Task: estimate the r²SCAN+rVV10 result for the 180° domain wall on (112̄0) in R3c LiTaO₃ (Y-wall, c-plane biaxial strain -1%).
Answer: mean bond length of Li (inside a domain) 2.122 Å, mean bond length of Ta (inside a domain) 1.987 Å, mean bond length of Li (at the wall) 2.136 Å, mean bond length of Ta (at the wall) 1.980 Å, mean bond length of Li (at the moving wall's transition state) 2.102 Å and mean bond length of Ta (at the moving wall's transition state) 1.980 Å